Computed values

With r2SCAN+U, we obtain for K2NaCeCl6 in P21/c a K 3p PDOS per atom integrated over occupied states of 6.0, a potassium 3p band centre (filled states only, valence band top at zero) of -13.22 eV, a Ce 5d PDOS per atom integrated over occupied states of 1.6, a Ce 4f PDOS per atom integrated over occupied states of 1.2, a cerium 4f band centre (filled states only, valence band top at zero) of -0.24 eV and a Cl 3p PDOS per atom integrated over occupied states of 5.6.
Calculations on Ga₄AgBa₃ in Pmmn, orthorhombic with r²SCAN yield a Ba 5p PDOS per atom integrated over occupied states of 6.0, a barycentre of the filled part of the Ba 5p band referenced to the Fermi energy of -14.08 eV, an Ag 4d PDOS per atom integrated over occupied states of 9.8, a barycentre of the filled part of the Ag 4d band referenced to the Fermi energy of -5.14 eV, a Ga 4s PDOS per atom integrated over occupied states of 1.4 and a barycentre of the filled part of the Ga 4s band referenced to the Fermi energy of -5.48 eV.
Calculations on SnYCa₂N in P4/mmm, tetragonal with r²SCAN yield a N 2p PDOS per atom integrated over occupied states of 4.6 and a barycentre of the filled part of the N 2p band referenced to the Fermi energy of -2.71 eV.
With r²SCAN, we obtain for InCu₉Mg₂ in R3̄m, rhombohedral a Cu 3d PDOS per atom integrated over occupied states of 9.8, a barycentre of the filled part of the Cu 3d band referenced to the Fermi energy of -3.16 eV, an In 5s PDOS per atom integrated over occupied states of 1.4, a barycentre of the filled part of the In 5s band referenced to the Fermi energy of -5.63 eV, an In 5p PDOS per atom integrated over occupied states of 2.7 and a barycentre of the filled part of the In 5p band referenced to the Fermi energy of -3.48 eV.
With r²SCAN, we obtain for In₂Mg₂Sr in P4/nmm, tetragonal an In 5s PDOS per atom integrated over occupied states of 1.5, a barycentre of the filled part of the In 5s band referenced to the Fermi energy of -5.36 eV, an In 5p PDOS per atom integrated over occupied states of 3.2 and a barycentre of the filled part of the In 5p band referenced to the Fermi energy of -1.67 eV.
With r²SCAN, we obtain for PdCa₂P₃ in P2₁/c, monoclinic a Pd 4d PDOS per atom integrated over occupied states of 9.4, a barycentre of the filled part of the Pd 4d band referenced to the Fermi energy of -3.43 eV, a P 3p PDOS per atom integrated over occupied states of 4.0 and a barycentre of the filled part of the P 3p band referenced to the Fermi energy of -3.53 eV.
With r²SCAN, we obtain for ErPS in Pnma, orthorhombic an Er 5d PDOS per atom integrated over occupied states of 2.0, a P 3p PDOS per atom integrated over occupied states of 3.5, a S 3p PDOS per atom integrated over occupied states of 4.7 and a sulfur 3p band centre (filled states only, valence band top at zero) of -2.98 eV.
With r²SCAN, we obtain for Cm₂Rh₃Cu in R3̄m, rhombohedral a number of electrons in occupied 6d states per curium atom of 2.2, a band center ε_6d − EF of occupied Cm states of -2.75 eV, a number of electrons in occupied 5f states per curium atom of 7.1, a band center ε_5f − EF of occupied Cm states of -3.29 eV, a Rh 4d PDOS per atom integrated over occupied states of 8.3 and a barycentre of the filled part of the Rh 4d band referenced to the Fermi energy of -2.40 eV.
With r2SCAN+rVV10, we obtain for Rb3KLi2Bi2 in P3m1 a Bi 6p PDOS per atom integrated over occupied states of 4.7 and a bismuth 6p band centre (filled states only, valence band top at zero) of -0.67 eV.
With r2SCAN+rVV10, we obtain for Pt₂IrLa₆Br₃ in C2/m, monoclinic a La 5d PDOS per atom integrated over occupied states of 2.0, a barycentre of the filled part of the La 5d band referenced to the Fermi energy of -2.58 eV, a La 4f PDOS per atom integrated over occupied states of 0.2, a barycentre of the filled part of the La 4f band referenced to the Fermi energy of -2.77 eV, an Ir 5d PDOS per atom integrated over occupied states of 7.9 and a barycentre of the filled part of the Ir 5d band referenced to the Fermi energy of -3.07 eV.
Calculations on C6H14Cr3N2O10 in P-1 with r2SCAN+U+rVV10 yield a N 2p PDOS per atom integrated over occupied states of 3.4, a nitrogen 2p band centre (filled states only, valence band top at zero) of -6.72 eV, a H 1s PDOS per atom integrated over occupied states of 0.7, a hydrogen 1s band centre (filled states only, valence band top at zero) of -5.07 eV, a Cr 3d PDOS per atom integrated over occupied states of 3.9 and a chromium 3d band centre (filled states only, valence band top at zero) of -3.56 eV.
Calculations on ZnPt₅Pd₄ in P4/mmm, tetragonal with r²SCAN yield a Pd 4d PDOS per atom integrated over occupied states of 9.2, a barycentre of the filled part of the Pd 4d band referenced to the Fermi energy of -2.72 eV, a Pt 5d PDOS per atom integrated over occupied states of 9.0, a barycentre of the filled part of the Pt 5d band referenced to the Fermi energy of -3.09 eV, a Zn 3d PDOS per atom integrated over occupied states of 10 and a barycentre of the filled part of the Zn 3d band referenced to the Fermi energy of -7.20 eV.
With r2SCAN+rVV10, we obtain for Cd₄KAsP₂ in R3̄m, rhombohedral an As 4p PDOS per atom integrated over occupied states of 4.7, an arsenic 4p band centre (filled states only, valence band top at zero) of -2.65 eV, a P 3p PDOS per atom integrated over occupied states of 4.6 and a phosphorus 3p band centre (filled states only, valence band top at zero) of -2.34 eV.
With r²SCAN, we obtain for Ba3Zn2Al4 in C2/m a Ba 5p PDOS per atom integrated over occupied states of 6.0, a barycentre of the filled part of the Ba 5p band referenced to the Fermi energy of -13.92 eV, a Zn 3d PDOS per atom integrated over occupied states of 10, a barycentre of the filled part of the Zn 3d band referenced to the Fermi energy of -7.34 eV, an Al 3p PDOS per atom integrated over occupied states of 3.0 and a barycentre of the filled part of the Al 3p band referenced to the Fermi energy of -1.89 eV.
With r2SCAN+U, we obtain for CoV2F9 in C2 a Co 3d PDOS per atom integrated over occupied states of 7.1, a barycentre of the filled part of the Co 3d band referenced to the Fermi energy of -3.04 eV, a V 3d PDOS per atom integrated over occupied states of 2.8, a barycentre of the filled part of the V 3d band referenced to the Fermi energy of -3.75 eV, a F 2p PDOS per atom integrated over occupied states of 5.6 and a barycentre of the filled part of the F 2p band referenced to the Fermi energy of -5.12 eV.
With r²SCAN, we obtain for Co₂ZrGe₂ in I4/mmm, tetragonal a Zr 4d PDOS per atom integrated over occupied states of 3.0, a barycentre of the filled part of the Zr 4d band referenced to the Fermi energy of -2.49 eV, a Co 3d PDOS per atom integrated over occupied states of 8.0, a barycentre of the filled part of the Co 3d band referenced to the Fermi energy of -1.97 eV, a Ge 4s PDOS per atom integrated over occupied states of 1.3 and a barycentre of the filled part of the Ge 4s band referenced to the Fermi energy of -9.81 eV.
With r²SCAN, we obtain for Pd₆MnW in P4/mmm, tetragonal a W 5d PDOS per atom integrated over occupied states of 4.7, a barycentre of the filled part of the W 5d band referenced to the Fermi energy of -3.66 eV, a Mn 3d PDOS per atom integrated over occupied states of 5.4, a barycentre of the filled part of the Mn 3d band referenced to the Fermi energy of -3.31 eV, a Pd 4d PDOS per atom integrated over occupied states of 9.3 and a barycentre of the filled part of the Pd 4d band referenced to the Fermi energy of -3.45 eV.
With r²SCAN, we obtain for NiCu5Au4 in P4/mmm a Ni 3d PDOS per atom integrated over occupied states of 8.9, a barycentre of the filled part of the Ni 3d band referenced to the Fermi energy of -1.32 eV, a Cu 3d PDOS per atom integrated over occupied states of 9.8, a barycentre of the filled part of the Cu 3d band referenced to the Fermi energy of -2.59 eV, an Au 5d PDOS per atom integrated over occupied states of 9.7 and a barycentre of the filled part of the Au 5d band referenced to the Fermi energy of -4.93 eV.
With r²SCAN, we obtain for MgScLa₂O in P4/mmm, tetragonal an O 2p PDOS per atom integrated over occupied states of 4.8 and a barycentre of the filled part of the O 2p band referenced to the Fermi energy of -5.64 eV.
With r2SCAN+rVV10, we obtain for PaF5 in I4/m a Pa 6d PDOS per atom integrated over occupied states of 1.2, a protactinium 6d band centre (filled states only, valence band top at zero) of -2.62 eV, a Pa 5f PDOS per atom integrated over occupied states of 1.4, a protactinium 5f band centre (filled states only, valence band top at zero) of -1.49 eV, a F 2p PDOS per atom integrated over occupied states of 5.3 and a fluorine 2p band centre (filled states only, valence band top at zero) of -1.66 eV.
With r²SCAN, we obtain for Zn₃CuLa₄ in P4/mmm, tetragonal a La 5d PDOS per atom integrated over occupied states of 2.6, a barycentre of the filled part of the La 5d band referenced to the Fermi energy of -1.64 eV, a La 4f PDOS per atom integrated over occupied states of 0.2, a barycentre of the filled part of the La 4f band referenced to the Fermi energy of -1.07 eV, a Cu 3d PDOS per atom integrated over occupied states of 9.7 and a barycentre of the filled part of the Cu 3d band referenced to the Fermi energy of -3.01 eV.
Calculations on SrIrInGa in R3m with r²SCAN yield a Ga 4s PDOS per atom integrated over occupied states of 1.2, a barycentre of the filled part of the Ga 4s band referenced to the Fermi energy of -6.74 eV, a Ga 4p PDOS per atom integrated over occupied states of 2.3 and a barycentre of the filled part of the Ga 4p band referenced to the Fermi energy of -3.14 eV.
With r2SCAN+U, we obtain for BaGdFe2O5 in Pmma a Ba 5p PDOS per atom integrated over occupied states of 5.9, a barium 5p band centre (filled states only, valence band top at zero) of -12.58 eV, a Gd 5d PDOS per atom integrated over occupied states of 1.2, a gadolinium 5d band centre (filled states only, valence band top at zero) of -4.22 eV, a Gd 4f PDOS per atom integrated over occupied states of 7.1 and a gadolinium 4f band centre (filled states only, valence band top at zero) of -4.02 eV.
Calculations on Ba3Ag4Ga2 in C2/m with r²SCAN yield a Ga 4p PDOS per atom integrated over occupied states of 2.9 and a barycentre of the filled part of the Ga 4p band referenced to the Fermi energy of -1.52 eV.